Simulation summary

AMSET without the carriers' screening of phonons (r2SCAN's bands fitted to HSE06's, with spin-orbit coupling) predicts that OsW2Te4 in P-1, #2 (temperature: 600, bands: hse06, carriers: electrons, doping: 19) has a μn at 600 K from AMSET of 188 cm²/Vs, a second-best-axis μn at 600 K computed with AMSET of 208 cm²/Vs, a polar optical phonon (POP) fraction of intrinsic electron scattering at 600 K of 86 %, an inverse electron lifetime due to polar phonons in the impurity-free crystal at 600 K of 10.5 per ps, a μe (n = 10¹⁹ cm⁻³, 600 K, AMSET) of 113 cm²/Vs and an electron conductivity σn at 600 K (10¹⁹ electrons/cm³, AMSET) of 184 S/cm.
r2SCAN gives Ge2Se3 in R-3m a spectral width of the hyperbolic region of 0.00 eV, a C*ab of 4, a color coordinate L* of 70, a CIELAB red–green component of 0.00, a CIELAB b* of 4 and a minimum plasma energy over polarizations of 3.56 eV.
r2SCAN+rVV10 predicts that arsenopyrite-type FeAsSe has a shear modulus of elasticity of 115 GPa and a Young's modulus E of 271 GPa.
r2SCAN predicts that Sc4Si3Se in Cmcm, #63 has a total magnetic moment per atom of 0.0 μB per atom.
at 0 K, r2SCAN gives RbTaO3 (rubidium tantalate) in R3m, #160 a largest clamped electro-optic coefficient of 46.49 pm/V, a highest ratio of constant-strain n³r to relative permittivity along the field of 10.75 pm/V and a n³r^S in the optimum orientation of 481.5 pm/V.
phonons alone in r2SCAN, at 300 K predicts that Sr2C12HF in P-6m2, #187 (spin-orbit: if heavy) has a resistivity due to phonon scattering at 300 K, calculated with the r2SCAN functional and any correction for spin-orbit interaction of 9.04 uOhm cm and a conduction-electron mean free path at 300 K calculated with r2SCAN plus any correction for spin-orbit interaction of 18.2 nm.
r2SCAN gives KScSi in P4/nmm a formation energy of -0.4 eV atom⁻¹.
r2SCAN predicts that SrLu2NiO5 in Pnma has a formation energy of -3.0 eV atom⁻¹.